DFT results

According to DFT (LDA), Si2CGe in P63mc has a density of states within about 0.4 eV of the Fermi level of 0.165 states/eV per atom.
At the DFT-PBEsol level, the C_i⁰ defect in fcc elemental ruthenium (simulation box of 27 atoms) shows a density of states within about 0.4 eV of the Fermi level of 1.009 states/eV per atom.